{"compound": "HfZrCSi", "space_group": "P4/mmm", "system": "(110) surface, 7.5 Å film", "method": "SevenNet-0 (machine-learned potential)", "γ_surf [J m-2]": 0.99}
{"compound": "BaPb₄Se₅", "space_group": "Immm, orthorhombic", "system": "(010) slab, 9.3 Å thick layer", "method": "DFT-PBEsol", "γ_surf [J m-2]": 0.30}
{"compound": "ordered Hg₀.₅Mg₀.₅Te", "space_group": "R3m, rhombohedral", "system": "(11-20) slab, 6.9 Å thick layer", "method": "PET-OMAD-S (machine-learned potential)", "γ_surf [J m-2]": 0.27}
{"compound": "Ta2Nb", "space_group": "P-3m1", "system": "(10-10) surface, 8.0 Å film", "method": "SCAN", "γ_surf [J m-2]": 2.80}
{"compound": "CdGePAs", "space_group": "Cc, monoclinic", "system": "(010) slab, 12.4 Å thick layer", "method": "DFT (LDA)", "remark": "doubtful: it includes the strain energy of another functional's geometry", "γ_surf [J m-2]": 0.74}
{"compound": "Co₂PtNiCu₄", "space_group": "P3m1, trigonal", "system": "(11-20) slab, 6.4 Å thick layer", "method": "HISS", "remark": "doubtful: it includes the strain energy of another functional's geometry", "γ_surf [J m-2]": 1.31}
{"compound": "LuCuAs₂", "space_group": "P4/nmm, tetragonal", "system": "(100) slab, 9.5 Å thick layer", "method": "HSE03", "remark": "doubtful: it includes the strain energy of another functional's geometry", "γ_surf [J m-2]": 1.27}
{"compound": "CaZnSi", "space_group": "P6₃/mmc, hexagonal", "system": "(11-20) slab, 8.4 Å thick layer", "method": "r2SCAN+rVV10", "γ_surf [J m-2]": 1.35}
{"compound": "Fe₅Sn", "space_group": "P-3m1, trigonal", "system": "(10-10) slab, 10.6 Å thick layer", "method": "DFT (r2SCAN)", "γ_surf [J m-2]": 2.08}
{"compound": "MnFe₃", "space_group": "I4/mmm, tetragonal", "system": "(100) slab, 5.1 Å thick layer", "method": "DFT-PBEsol", "remark": "doubtful", "γ_surf [J m-2]": 3.59}
{"compound": "Al₂O₃ (alumina)", "space_group": "C2/c, monoclinic", "system": "(010) slab, 11.5 Å thick layer", "method": "MACE-MPA-0 (machine-learned potential)", "γ_surf [J m-2]": 1.51, "measured": "Al2O3 (phase not stated): mean surface energy 0.905 J/m² (polycrystal)"}
{"compound": "ScZr5Rh6", "space_group": "Cmmm", "system": "(010) surface, 20.7 Å film", "method": "HSEsol", "remark": "doubtful: it includes the strain energy of another functional's geometry", "γ_surf [J m-2]": 1.61}
{"compound": "ScIrCoIn", "space_group": "F-43m, cubic", "system": "(110) slab, 6.7 Å thick layer", "method": "hybrid DFT (HSE06)", "remark": "doubtful: it includes the strain energy of another functional's geometry", "γ_surf [J m-2]": 1.90}
{"compound": "Nb₂CSb", "space_group": "R-3m, rhombohedral", "system": "(11-20) slab, 9.8 Å thick layer", "method": "hybrid DFT (HSE06)", "remark": "doubtful: it includes the strain energy of another functional's geometry", "γ_surf [J m-2]": 2.03}
{"compound": "LiBa2AlS4", "space_group": "P21/m", "system": "(001) surface, 15.6 Å film", "method": "DFT (r2SCAN)", "γ_surf [J m-2]": 0.56}
{"compound": "BeTl2SiTe4", "space_group": "I-42m", "system": "(100) surface, 12.5 Å film", "method": "HISS+SOC", "remark": "doubtful: it includes the strain energy of another functional's geometry", "γ_surf [J m-2]": 0.16}
{"compound": "ordered Mg₀.₂Cd₀.₈Se", "space_group": "Cm, monoclinic", "system": "(010) slab, 8.6 Å thick layer", "method": "hybrid DFT (HSE06)", "γ_surf [J m-2]": 0.34}
{"compound": "MgTi₄InN₂", "space_group": "P-6m2, hexagonal", "system": "(11-20) slab, 4.6 Å thick layer", "method": "DFT-PBEsol", "γ_surf [J m-2]": 2.02}
{"compound": "YScPd₂Ga₂", "space_group": "P-3m1, trigonal", "system": "(11-20) slab, 8.8 Å thick layer", "method": "DFT (r2SCAN)", "γ_surf [J m-2]": 1.61}
{"compound": "ScNiAl2", "space_group": "Cmcm", "system": "(001) surface, 13.3 Å film", "method": "hybrid DFT (HSE06)", "remark": "doubtful: it includes the strain energy of another functional's geometry", "γ_surf [J m-2]": 2.10}
{"compound": "Ta₈Au", "space_group": "I4/mmm, tetragonal", "system": "(110) slab, 20.4 Å thick layer", "method": "EAM (force field)", "γ_surf [J m-2]": 2.13}
{"compound": "SrZn", "space_group": "Pnma, orthorhombic", "system": "(001) slab, 15.5 Å thick layer", "method": "WC", "remark": "doubtful: it includes the strain energy of another functional's geometry", "γ_surf [J m-2]": 0.56}
{"compound": "ZnTiO₃ (zinc metatitanate)", "space_group": "P-1, triclinic", "system": "(001) slab, 10.0 Å thick layer", "method": "SevenNet-l3i5 (machine-learned potential)", "γ_surf [J m-2]": 0.49}
{"compound": "PtHg", "space_group": "P4/mmm, tetragonal", "system": "(110) slab, 12.6 Å thick layer", "method": "r2SCAN+rVV10", "γ_surf [J m-2]": 1.30}